Computed values

## orthorhombic Ba₃CeS₇ in Imm2
derived from AMSET without the carriers' screening of phonons (r²SCAN's bands fitted to HSE06's, with spin-orbit coupling), and from the phonons' Boltzmann equation (r²SCAN+rVV10) results
peak figure of merit with electrons at 300 K for the calculated lattice: 0.0087

## tetragonal GeSiO₄ in I-4
TASK results
computed excess of the least direct gap over the band gap in TASK: 0.05 eV